Simulation summary

HSE06 ΔSCF on r2SCAN+rVV10 geometries predicts that a C atom (in a molecule with no bond to the surface; bonded to 2 H and 2 C; 1.5 Å above the adsorbate-free surface's top heavy atom) of intact adsorbed Ru(EtCp)2 on amorphous Si3N4 slab terminated by NH2 (4.3 nm⁻²) and NH (4.3 nm⁻²) (coverage 0.86 per nm²) (remark: not checked against measurements; one small patch, and a learned potential made the glass; the surface is metastable, as it has a lower form) has a core-level C 1s binding-energy shift (relative to C bonded to 2 H and 2 C in gaseous Ru(EtCp)2) of -1.45 eV.
r2SCAN ΔSCF on r2SCAN+rVV10 geometries predicts that a C atom (bonded to H, N and 2 C; one of 2 alike) of intact adsorbed SiH3(NiPr2) on bare monoclinic HfO2(-111) (coverage 0.76 per nm²) (remark: not checked against measurements; at best metastable, as a reacted form is lower) has a core-level C 1s binding-energy shift (relative to C bonded to H, N and 2 C in gaseous SiH3(NiPr2)) of -0.73 eV, an initial-state part of the C 1s shift (relative to C bonded to H, N and 2 C in gaseous SiH3(NiPr2)) of 0.43 eV and a final-state (screening) part of the C 1s shift (relative to C bonded to H, N and 2 C in gaseous SiH3(NiPr2)) of -1.16 eV.
PBEsol ΔSCF on r2SCAN+rVV10 geometries predicts that a C atom (in CO; bonded to O, and to 3 Co of the surface) of the adsorbed product of the step Mo(CO)6 → Mo(CO)5* + CO* on clean Co(0001) (coverage 1.19 per nm²) (remark: not checked against measurements; the product may have lower forms) has a C 1s core-level shift (work function of the adsorbate-free surface added) with respect to C bound to O and Mo in gaseous molybdenum hexacarbonyl of -2.97 eV.
r2SCAN ΔSCF on r2SCAN+rVV10 geometries gives a C atom (bonded to 3 F and C) of intact adsorbed CF3COOH on clean monoclinic ZrO2(-111) surface (coverage 0.75 per nm²) (remark: not checked against measurements; at best metastable, as a reacted form is lower; a bond of the surface opens) a ΔBE(C 1s) vs. C bonded to 3 F and C in CF3COOH(g) of -2.22 eV, a ΔBE_initial-state(C 1s) vs. C bonded to 3 F and C in CF3COOH(g) of -0.90 eV and a ΔBE_final-state(C 1s) vs. C bonded to 3 F and C in CF3COOH(g) of -1.32 eV.
r2SCAN ΔSCF on HSE06 geometries gives a C atom (bonded to 4 Si at 1.87 to 1.89 Å; 3.2 Å from the defect's centre; 3.7 Å into the 4H-SiC from the interface) at a C vacancy (charge 0; 5.6 Å into the 4H-SiC from the interface) in a stack of SiO2 on 4H-SiC(1-100) (remark: atoms' shifts narrowly missed their lab check; one small model of the interface) a C 1s chemical shift relative to the same atom in the absence of the defect of -0.20 eV.
PBEsol ΔSCF on r2SCAN+rVV10 geometries gives a C atom (in CH3; bonded to 3 H, and to Zn of the surface) of reacted GaMe3 (split into C2H6Ga (on F and O) and CH3 (on Zn)) on fluorinated ZnO(10-10) surface of wurtzite, 11.9 F per nm² (coverage 0.75 per nm²) (remark: not checked against measurements; the surface is metastable, as it has a lower form; other products may be lower) an EB(C 1s) − EB(C 1s, C bonded to 3 H and Ga in gas-phase GaMe3) of 0.26 eV.
HSE06 ΔSCF on r2SCAN+rVV10 geometries predicts that a C atom (in a molecule with no bond to the surface; bonded to 3 C and Ir) of intact adsorbed (1,3-cyclohexadiene)(methylcyclopentadienyl)iridium on silanol-terminated SiO2 (α-cristobalite, (101) face) with 4.9 single ≡Si–OH sites per nm² (coverage 0.61 per nm²) (remark: not checked against measurements) has a core-level C 1s binding-energy shift (relative to C bonded to 3 C and Ir in gaseous Ir(MeCp)(chd)) of -0.08 eV.
r2SCAN ΔSCF on r2SCAN+rVV10 geometries predicts that a C atom (in C2H6Al; bonded to 3 H and Al; one of 2 alike) of the adsorbed product of the step N-H* + AlMe3 → N-AlMe2* + CH4 on (111) face of TiN with NH filling all positions of the missing next nitrogen layer (coverage 1.08 per nm²) (remark: not checked against measurements; an idealized termination; the product may have lower forms; the hole is probably overscreened in this small cell) has a ΔBE(C 1s) vs. C bonded to 3 H and Al in AlMe3(g) (adsorbate-free surface work function added) of -3.05 eV and a final-state (screening) part of the C 1s shift (relative to C bonded to 3 H and Al in gaseous AlMe3, after adding the adsorbate-free surface's work function) of -1.62 eV.
HSE06 ΔSCF on r2SCAN+rVV10 geometries gives a C atom (bonded to 3 H and N; one of 8 alike) of intact adsorbed Ti(NMe2)4 on p(2×2) asymmetric-dimer reconstruction of clean Ge(100) (coverage 0.78 per nm²) (remark: not checked against measurements) a core-level C 1s binding-energy shift relative to C bonded to 3 H and N in gaseous Ti(NMe2)4, a mean over 8 such atoms of -0.11 eV.
RPBE ΔSCF on r2SCAN+rVV10 geometries predicts that a C atom (bonded to 3 H and C; one of 4 alike) of intact adsorbed Hf(NEtMe)4 on clean W(110) (coverage 0.67 per nm²) (remark: not checked against measurements; the hole is probably overscreened in this small cell; a charge-transfer final state, so the main line may lie higher) has a core-level C 1s binding-energy shift (relative to C bonded to 3 H and C in gaseous Hf(NEtMe)4, after adding the adsorbate-free surface's work function) of 0.01 eV.
r2SCAN ΔSCF on r2SCAN+rVV10 geometries predicts that a C atom (bonded to H and 2 C; one of 3 alike) of intact adsorbed pyridine on clean Cu2O(111) (coverage 0.81 per nm²) (remark: not checked against measurements; another termination may be more stable; the surface is metastable, as it has a lower form; includes a rearrangement of the slab; less sure, as electrons probably drifted into a level that the hole pulls down) has a shift in C 1s binding energy relative to C with H and 2 C neighbours in gas-phase pyridine, averaged over 3 such atoms of -0.01 eV and a final-state (screening) part of the C 1s shift (relative to C bonded to H and 2 C in gaseous pyridine, a mean over 3 such atoms) of -1.59 eV.
PBEsol ΔSCF on r2SCAN geometries gives a scandium–carbon defect pair (Sc_Si–C_i) in 4H-carborundum (space group P6_3mc) (4H polytype, charge +1, on the Si site with 4 C at 1.88 to 1.89 Å and the C site with 4 Si at 1.89 Å, atom: C with 1 C at 1.26 Å, 1 Si at 1.82 Å and 1 Sc at 2.23 Å, part of the defect) (remark: such values missed their lab check) a C 1s core-level shift with respect to the site-averaged pristine bulk value of 1.32 eV.
HSE06 ΔSCF on r2SCAN+rVV10 geometries predicts that a C atom (in C4H12N2Sb; bonded to 3 H and N; one of 4 alike) of the adsorbed product of the step Si-H* + Sb(NMe2)3 → Si-Sb(NMe2)2* + HNMe2 on H/Si(100)-(2×1) (1 ML, one H per dimer atom) (coverage 0.85 per nm²) (remark: not checked against measurements; the product may have lower forms; less sure, as electrons probably drifted into a level that the hole pulls down) has a core-level C 1s binding-energy shift (relative to C bonded to 3 H and N in gaseous Sb(NMe2)3) of -0.98 eV.
PBEsol ΔSCF on r2SCAN+rVV10 geometries predicts that a C atom (bonded to 3 H and N; one of 8 alike) of intact adsorbed Zr(NMe2)4 on bare CoSi2(111) slab whose topmost trilayer is Si–Co–Si (coverage 0.91 per nm²) (remark: not checked against measurements) has a core-level C 1s binding-energy shift (relative to C bonded to 3 H and N in gaseous Zr(NMe2)4, a mean over 8 such atoms, after adding the adsorbate-free surface's work function) of -0.26 eV.
HSE06 ΔSCF on r2SCAN+rVV10 geometries gives a C atom (in C2H6N; bonded to 3 H and N; C-N 1.42 Å) of reacted W(NtBu)2(NMe2)2 (split into C10H24N3W (on Al and N) and C2H6N (on Al)) on bare AlN(10-10) (coverage 0.59 per nm²) (remark: not checked against measurements; other products may be lower) a C 1s XPS binding-energy shift relative to the C with 3 H neighbours and one N neighbour in gas-phase W(NtBu)2(NMe2)2 of -0.34 eV.
PBEsol ΔSCF on r2SCAN+rVV10 geometries predicts that a C atom (bonded to H, O and 2 C) of intact adsorbed iPrOH on clean (010) surface of β-Ga2O3 (coverage 0.73 per nm²) (remark: not checked against measurements; the surface is metastable, as it has a lower form) has a C 1s core-level shift (CLS) vs. C bonded to H, O and 2 C in gas-phase iPrOH of 0.32 eV.
PBEsol ΔSCF on r2SCAN+rVV10 geometries predicts that a C atom (in C2H6Ga; bonded to 3 H and Ga; one of 2 alike) of reacted GaMe3 (split into C2H6Ga (on As) and CH3 (on Ga)) on clean In0.5Ga0.5As(110) (coverage 0.69 per nm²) (remark: not checked against measurements; the alloy is an ordered stand-in; other products may be lower) has an EB(C 1s) − EB(C 1s, C bonded to 3 H and Ga in gas-phase GaMe3) of -0.97 eV.
r2SCAN ΔSCF on r2SCAN+rVV10 geometries gives a C atom (bonded to 2 H and 2 C; one of 2 alike) of intact adsorbed BuOH on Mo(110), with half a layer of O in threefold hollows (2×1) (coverage 0.89 per nm²) (remark: not checked against measurements; the hole is probably overscreened in this small cell) a core-level C 1s binding-energy shift (relative to C bonded to 2 H and 2 C in gaseous BuOH, a mean over 2 such atoms, after adding the adsorbate-free surface's work function) of -0.23 eV and a final-state (screening) part of the C 1s shift (relative to C bonded to 2 H and 2 C in gaseous BuOH, a mean over 2 such atoms, after adding the adsorbate-free surface's work function) of -1.44 eV.
r2SCAN ΔSCF on r2SCAN+rVV10 geometries gives a C atom (bonded to 2 H and 2 F) of intact adsorbed CH2F2 on pristine α-Al2O3(0001) (coverage 0.73 per nm²) (remark: not checked against measurements; less sure, as electrons probably drifted into a level that the hole pulls down) a C 1s XPS chemical shift vs. C bonded to 2 H and 2 F in CH2F2 vapor of -0.76 eV and a relaxation part of the C 1s XPS chemical shift relative to carbon bonded to 2 hydrogen and 2 fluorine atoms in gas-phase CH2F2 of -1.59 eV.
PBEsol ΔSCF on r2SCAN+rVV10 geometries predicts that a C atom (in C14H17Ru; bonded to H, 2 C and Ru, and to Ir of the surface) of the adsorbed product of the step Ru(EtCp)2 → C14H17Ru* + H* (Ru(EtCp)2 dissociates at a C-H bond of an ethyl's CH3) on bare Ir(111) (coverage 0.98 per nm²) (remark: not checked against measurements; the product may have lower forms) has a core-level C 1s binding-energy shift (relative to C bonded to H, 2 C and Ru in gaseous Ru(EtCp)2, the lower in binding energy of 2 such, after adding the adsorbate-free surface's work function) of 0.37 eV.
r2SCAN ΔSCF on r2SCAN+rVV10 geometries gives a C atom (in a molecule with no bond to the surface; bonded to 3 H and C) of intact adsorbed SiMe3(OEt) on Ru(0001) surface with a 1/4 ML p(2×2) oxygen adlayer in hcp hollow sites (coverage 0.99 per nm²) (remark: not checked against measurements) a core-level C 1s binding-energy shift (relative to C bonded to 3 H and C in gaseous SiMe3(OEt), after adding the adsorbate-free surface's work function) of -0.91 eV, an initial-state part of the C 1s shift (relative to C bonded to 3 H and C in gaseous SiMe3(OEt), after adding the adsorbate-free surface's work function) of 1.60 eV and a final-state (screening) part of the C 1s shift (relative to C bonded to 3 H and C in gaseous SiMe3(OEt), after adding the adsorbate-free surface's work function) of -2.51 eV.
r2SCAN ΔSCF on r2SCAN+rVV10 geometries predicts that a C atom (bonded to 2 H, N and C; one of 2 alike) of intact adsorbed SiH3(NEt2) on clean Cu(111) (coverage 1.14 per nm²) (remark: not checked against measurements) has a core-level C 1s binding-energy shift (relative to C bonded to 2 H, N and C in gaseous SiH3(NEt2), after adding the adsorbate-free surface's work function) of -0.85 eV, an initial-state part of the C 1s shift (relative to C bonded to 2 H, N and C in gaseous SiH3(NEt2), after adding the adsorbate-free surface's work function) of 1.29 eV and a final-state (screening) part of the C 1s shift (relative to C bonded to 2 H, N and C in gaseous SiH3(NEt2), after adding the adsorbate-free surface's work function) of -2.14 eV.
r2SCAN ΔSCF on r2SCAN+rVV10 geometries predicts that a C atom (bonded to 3 H and C; one of 2 alike) of intact adsorbed acetylacetone (enol) on hydroxylated hexagonal La2O3(0001) (10.0 OH/nm²) (coverage 0.83 per nm²) (remark: not checked against measurements; one of several forms of this termination; the surface is metastable, as it has a lower form; at best metastable, as a reacted form is lower; a bond of the surface opens; a little less sure, as it converged slowly) has a core-level C 1s binding-energy shift relative to C bonded to 3 H and C in gaseous Hacac, a mean over 2 such atoms of -2.42 eV and a final-state (screening) part of the C 1s shift (relative to C bonded to 3 H and C in gaseous Hacac, a mean over 2 such atoms) of -1.25 eV.
RPBE ΔSCF on r2SCAN+rVV10 geometries gives a C atom (in C4H12NSi; bonded to 3 H and N; one of 2 alike) of reacted SiMe2(NMe2)2 (split into C4H12NSi (on Ta), C2H5N (on Ta) and H (on Ta)) on clean Ta(110) (coverage 0.81 per nm²) (remark: not checked against measurements; other products may be lower) a work-function-corrected C 1s BE shift (adsorbate-free surface Φ added) relative to C bonded to 3 H and N in gas-phase Me2Si(NMe2)2 of -0.69 eV.